According to GGA-PBEsol, ZnRhCl6 [R-3] has a heat of formation of -0.71 eV per atom.
At the MACE-MPA-0 (machine-learned potential) level, Fe3GaZn2 [P4/mmm] shows a heat of formation of 0.05 eV per atom.
According to r²SCAN, ScPtNS [P4/mmm] has a heat of formation of -0.77 eV per atom.
According to HSE, MgVF6 [C2/m] (C2/m chemical order, 56% hetero-pairs) has a heat of formation of -3.28 eV per atom.
According to GGA-PBEsol, Cs2Sr2STe2 [C2/m] has a heat of formation of -1.40 eV per atom.
At the rVV10 level, Ir2PtCu [P4/mmm] shows a heat of formation of 0.17 eV per atom.
At the PET-OMat-S (machine-learned potential) level, Ni2PdAuSn2 [P4/nmm] shows a heat of formation of -0.20 eV per atom.
According to optB86b-vdW, HfW3N2 [P4mm] (remark: doubtful: it includes the strain energy of another functional's geometry) has a heat of formation of -0.72 eV per atom.
According to PET-OMAD-S (machine-learned potential), MgTaCu4 [F-43m] has a heat of formation of 0.06 eV per atom.
At the GGA-PBEsol level, rock salt tantalum(IV) carbide [Fm-3m] shows a heat of formation of -0.67 eV per atom. Measurements on it find a formation enthalpy of -35 kcal/mol (298 K).
According to GGA-PBEsol, InTeS [P21/c] has a heat of formation of -0.36 eV per atom.
According to HSE, Mn6NiBi2 [P-62m] has a heat of formation of -0.06 eV per atom.
At the r2SCAN+rVV10 level, Ta4MoTe10 [R3m] shows a heat of formation of -0.37 eV per atom.
According to r²SCAN, Ba2CoCuN2 [Pmmm] (remark: doubtful: it includes the strain energy of another functional's geometry) has a heat of formation of -0.44 eV per atom.
At the GGA-PBEsol level, Bi3MnFeSb3O14 [R-3m] (remark: not the ground state) shows a heat of formation of -1.41 eV per atom.
At the vdW-DF-C09 level, ZrTiSe4 [P2/m] (remark: doubtful: it includes the strain energy of another functional's geometry) shows a heat of formation of -1.30 eV per atom.
According to HSE, Ba3Fe2GeO9 [P-3m1] (remark: doubtful: it includes the strain energy of another functional's geometry) has a heat of formation of -2.02 eV per atom.
According to GGA-PBEsol, Ru4Ag2CuNi5 [Cm] (Cm order with 33% unlike pairs) has a heat of formation of 0.40 eV per atom.
According to HSE, ZrMo3Se2Te6 [P3m1] (remark: doubtful: it includes the strain energy of another functional's geometry) has a heat of formation of -0.55 eV per atom.
According to r²SCAN, Cd2Hg4S3Se3 [Cm] has a heat of formation of -0.39 eV per atom.
At the r²SCAN level, La3Hg3Sb4 [I-43d] shows a heat of formation of -0.70 eV per atom.
At the r²SCAN level, Ga4BN2P3 [R3m] shows a heat of formation of 0.03 eV per atom.
According to r²SCAN, MoMn3Pd12 [P4/mmm] has a heat of formation of -0.30 eV per atom.
At the r2SCAN+rVV10 level, Sr2PdAuIn4 [Amm2] shows a heat of formation of -0.66 eV per atom.
At the DFT-LDA level, La6Bi3PSe2 [C2/m] (remark: doubtful: it includes the strain energy of another functional's geometry) shows a heat of formation of -1.47 eV per atom.
At the r²SCAN level, V2TiWS8 [Pmm2] (remark: doubtful: it includes the strain energy of another functional's geometry) shows a heat of formation of -1.06 eV per atom.
At the WC level, LiHfNO [Pmmn] (remark: doubtful: it includes the strain energy of another functional's geometry) shows a heat of formation of -2.22 eV per atom.
At the r2SCAN+rVV10 level, PtRhNi [P3m1] (remark: doubtful: it includes the strain energy of another functional's geometry) shows a heat of formation of 0.04 eV per atom.
According to TM, ZnSiSb2 [Pna2_1] (remark: doubtful: it includes the strain energy of another functional's geometry) has a heat of formation of 0.12 eV per atom.
At the SCAN level, SrHfFe4Ge4 [C2/m] (remark: doubtful: it includes the strain energy of another functional's geometry) shows a heat of formation of -0.29 eV per atom.
At the DFT-LDA level, C10H8N2Se2 [P2_1/c] (remark: doubtful: it includes the strain energy of another functional's geometry) shows a heat of formation of 0.01 eV per atom.
At the AM05 level, Fe6GaGe2 [P-62m] (remark: doubtful: it includes the strain energy of another functional's geometry) shows a heat of formation of -0.10 eV per atom.